LAK on r2SCAN geometries predicts that a Ga atom (neighbours O at 1.82, 1.83 and 1.83 Å; nearest metal Zn at 2.77 Å; 1.51 Å from the defect) with the most spin in its sphere at an O vacancy (charge +1; the missing O was bonded to 1 Ga and 2 Zn; nearest metals Ga at 1.5 Å, Zn at 1.8 Å, Zn at 2.1 Å, Zn at 3.4 Å and Ga at 3.6 Å) in reduced-density amorphous InGaZnO4 (ρ = 5.24 g cm⁻³) (remark: a learned potential made the glass; this form is never the stable one in HSE06) has a net s spin on the atom (in its PAW sphere) of 0.050 electrons, a net p spin on the atom (in its PAW sphere) of 0.073 electrons and a net d spin on the atom (in its PAW sphere) of 0.014 electrons.